Simulation summary

compound & space group & system & method & result & experimental value \\
\hline
Al$_{2}$MgH$_{8}$ & C2 & non-spin-polarized & vdW-DF-cx & calculated density 1.34 g/cm^3 & Al2MgH8 (P-3m1): density = 1.1 g/cm³ \\
K2ReF6 & P-3m1 & - & r2SCAN+rVV10 & calculated density 4.84 g/cm^3; energy of cohesion 4.49 eV atom⁻¹ & - \\
C$_{6}$H$_{16}$P$_{2}$O$_{4}$ & P$\bar{1}$ & - & r2SCAN+rVV10 & calculated density 1.48 g/cm^3; energy relative to the most stable decomposition products 252 meV/atom; energy of cohesion 4.02 eV atom⁻¹ & - \\
MoAg$_{2}$KF$_{6}$ & Fm$\bar{3}$m & - & r2SCAN+U & calculated density 4.45 g/cm^3; energy relative to the most stable decomposition products 281 meV/atom; DOS(E$_{F}$) 0.16 per eV per atom & - \\
Fe$_{3}$Li$_{4}$O$_{7}$ & C2/m & - & r2SCAN+U & calculated density 4.26 g/cm^3 & - \\
BiBO$_{3}$ & P3$_{2}$ & - & r2SCAN+rVV10 & calculated density 7.12 g/cm^3; energy of cohesion 5.47 eV atom⁻¹ & - \\
SnIrLu & F$\bar{4}$3m & - & r²SCAN & calculated density 11.87 g/cm^3; energy relative to the most stable decomposition products 120 meV/atom; energy of cohesion 5.67 eV atom⁻¹; DOS(E$_{F}$) 1.14 per eV per atom & - \\
Be$_{2}$RbPS & P3m1 & - & r²SCAN & calculated density 2.97 g/cm^3; energy relative to the most stable decomposition products 98 meV/atom & - \\
RbSiF$_{5}$ & Pna2$_{1}$ & - & r²SCAN & calculated density 3.32 g/cm^3; energy relative to the most stable decomposition products 15 meV/atom; energy of cohesion 4.79 eV atom⁻¹ & - \\
GdHSe & P$\bar{6}$m2 & - & PBE & calculated density 7.60 g/cm^3; energy relative to the most stable decomposition products -131 meV/atom; energy of cohesion 4.31 eV atom⁻¹ & - \\
NiPbF$_{8}$ & R$\bar{3}$ & - & r²SCAN & calculated density 5.97 g/cm^3; energy relative to the most stable decomposition products 42 meV/atom; energy of cohesion 3.21 eV atom⁻¹ & - \\
FeMoP & P$\bar{6}$2m & - & r²SCAN & calculated density 8.29 g/cm^3; DOS(E$_{F}$) 0.81 per eV per atom & - \\
NiWB$_{2}$ & Pnma & - & r²SCAN & calculated density 12.07 g/cm^3; energy relative to the most stable decomposition products 32 meV/atom; energy of cohesion 6.59 eV atom⁻¹; DOS(E$_{F}$) 0.22 per eV per atom & - \\
TaNiPt & P3112 & - & r²SCAN & calculated density 16.60 g/cm^3; energy relative to the most stable decomposition products 45 meV/atom; energy of cohesion 6.64 eV atom⁻¹; DOS(E$_{F}$) 0.50 per eV per atom & - \\
AlHfAu$_{2}$ & Fm$\bar{3}$m & - & r²SCAN & calculated density 14.02 g/cm^3; energy relative to the most stable decomposition products 43 meV/atom; energy of cohesion 4.72 eV atom⁻¹; DOS(E$_{F}$) 0.26 per eV per atom & - \\
Zr$_{5}$Mg$_{2}$O$_{12}$ & P1 & - & PBE & calculated density 5.16 g/cm^3; energy relative to the most stable decomposition products 23 meV/atom; energy of cohesion 7.00 eV atom⁻¹ & - \\
Co$_{2}$O$_{2}$(SO$_{4}$)·3H$_{2}$O & Cc & non-spin-polarized & r2SCAN+rVV10 & calculated density 3.40 g/cm^3; energy of cohesion 4.13 eV atom⁻¹ & - \\
Sr2LuTaO6 & R-3 & - & r²SCAN & calculated density 7.51 g/cm^3; energy relative to the most stable decomposition products 8 meV/atom; energy of cohesion 6.74 eV atom⁻¹ & - \\
HfPbSe$_{3}$ & P2$_{1}$/m & - & r2SCAN+rVV10 & calculated density 7.17 g/cm^3; energy relative to the most stable decomposition products 61 meV/atom; energy of cohesion 4.71 eV atom⁻¹ & - \\
GaCo$_{4}$Ce & P$\bar{6}$m2 & - & r²SCAN & calculated density 8.52 g/cm^3; energy relative to the most stable decomposition products 139 meV/atom; energy of cohesion 4.41 eV atom⁻¹; DOS(E$_{F}$) 0.63 per eV per atom & - \\
CrSbSe$_{3}$ & Pnma & - & r²SCAN & calculated density 5.62 g/cm^3; energy relative to the most stable decomposition products -21 meV/atom; energy of cohesion 3.30 eV atom⁻¹ & - \\
PdHgNa$_{4}$F$_{8}$ & Cmmm & - & r²SCAN & calculated density 4.65 g/cm^3; energy relative to the most stable decomposition products 57 meV/atom; energy of cohesion 3.44 eV atom⁻¹ & - \\
Li4Fe3F12 & C2 & - & r2SCAN+U & calculated density 3.58 g/cm^3; energy relative to the most stable decomposition products 16 meV/atom & - \\
IrTeCl & C2/m & - & r2SCAN+D4 & calculated density 8.23 g/cm^3; energy relative to the most stable decomposition products 53 meV/atom & - \\
Mn$_{2}$YO$_{4}$ & I4$_{1}$/a & - & r²SCAN & calculated density 5.60 g/cm^3; energy relative to the most stable decomposition products 31 meV/atom; energy of cohesion 5.81 eV atom⁻¹ & - \\
Sr6InSbO2 & Fm-3m & - & PBE & calculated density 4.74 g/cm^3; energy relative to the most stable decomposition products -7 meV/atom; energy of cohesion 3.57 eV atom⁻¹; DOS(E$_{F}$) 0.04 per eV per atom & - \\
Co$_{2}$Y$_{3}$Ge$_{3}$ & Cmcm & - & r²SCAN & calculated density 6.54 g/cm^3; energy relative to the most stable decomposition products 6 meV/atom; energy of cohesion 4.91 eV atom⁻¹; DOS(E$_{F}$) 0.32 per eV per atom & - \\
HfMoO5 & P21/c & - & r²SCAN & calculated density 6.75 g/cm^3; energy relative to the most stable decomposition products 47 meV/atom; energy of cohesion 6.51 eV atom⁻¹ & - \\
PtCaSr & Pnma & - & r²SCAN & calculated density 6.30 g/cm^3; energy relative to the most stable decomposition products -9 meV/atom; energy of cohesion 3.96 eV atom⁻¹; DOS(E$_{F}$) 0.29 per eV per atom & - \\
RuMg$_{2}$LaO$_{6}$ & P2$_{1}$ & - & r²SCAN & calculated density 5.60 g/cm^3; energy of cohesion 5.57 eV atom⁻¹ & - \\
Ba11Ta4V4O31 & R-3m & - & r²SCAN & calculated density 6.22 g/cm^3; energy relative to the most stable decomposition products 33 meV/atom; energy of cohesion 6.39 eV atom⁻¹ & - \\
Ni$_{3}$Hg$_{2}$F$_{15}$ & P1 & - & r2SCAN+U & calculated density 5.75 g/cm^3 & - \\